Computed values

Formula; Space group; Case; Functional; Remark; Result
Sn3O4; P21/c; Sb substituting for Sn (3-fold site), 1 in 12; r2SCAN+rVV10; -; "lattice constant a 8.078 Å; lattice constant b 4.795 Å; lattice constant c 5.747 Å; mean distance from the doped site to its 3 nearest neighbours 2.023 Å; change in volume per atom -2.328 %"
HRhS₂; Pmn2₁; nanosheet, layer number N = 1; rVV10; doubtful; hole mass (harmonic mean over directions) 1.755 m_e
Sn2NiF6; P-3; sheet, 1 layer; rVV10; -; cleavage energy 0.48 J/m2
Sc₃Se; P1; neutral V_Sc center (13-fold site), 32-atom supercell, Sc-rich conditions; r2SCAN; -; formation energy 1.17 eV
(11-20) ZrAgAl surface; P6₃/mmc; d_slab = 9.1 Å; PBEsol; -; surface energy 1.65 J/m2
Pd₁₅AgSn₄; P4/mmm; neutral V_Sn center (site 1 of 2), cell size N_atoms = 40; r2SCAN+SOC; -; density of states within about 0.4 eV of the Fermi level 0.649 states/eV per atom
Ga₂AlAs₃; Cc; Sn_As center (site 3 of 3), site fraction 1/24; PBEsol; doubtful; substitution energy 1.68 eV
Pd₃In; Pmmn; -; PBEsol; without LO-TO splitting; highest zone-center phonon 211 cm-1
CN; Pnnm; Ga_C center, site fraction 1/32; HSE06; -; substitution energy 4.88 eV
Ag₄Zn₃; P6/mmm; -; PET-MAD-S 1.6 (machine-learned potential); -; bulk modulus 82 GPa
LaSc₂Al₃; -; (110)-oriented film, ~12 Å thick, indexed on the ordered crystal's axes, outermost Al replaced by In; r2SCAN; -; work function 3.54 eV
(10-10) Sc₃IrO surface; R-3c; d_slab = 5.3 Å; r2SCAN+D3(BJ)-ATM; -; computed band gap 0.00 eV
Rb2MgFeH6; P-3m1; (11-20) surface, 6.0 Å film; v2-sregTM; -; electron affinity 1.47 eV
Na₂AgAuTe₂; P-6m2; -; r2SCAN; -; density of states within about 0.2 eV of the Fermi level 0.025 states/eV per atom
Fe5Co3B4; Cm; neutral B vacancy (next to 2 B, 1 Co and 7 Fe), 36-atom cell, from the pure elements; PBEsol; -; formation energy 1.67 eV
YAgSe2; P212121; (001) surface, 20.4 Å film; optB88-vdW; -; electron affinity 4.63 eV